Computed values

compound	space group	functional	mobility of electrons at 600 K by AMSET [cm²/(V s)]	peak power factor with electrons at 600 K by AMSET [μW/(cm K²)]	Seebeck coefficient with 10¹⁹ electrons per cm³ at 600 K by AMSET [μV/K]	peak figure of merit with electrons at 600 K for an assumed lattice	mobility of electrons at 600 K by AMSET along the second-best axis [cm²/(V s)]	rate at which polar phonons scatter electrons in the pure crystal at 600 K [per ps]
Li₃P	P6₃/mmc	AMSET without the carriers' screening of phonons (r²SCAN's bands fitted to HSE06's, with spin-orbit coupling)	56	8.1	-272	0.35	48	105.1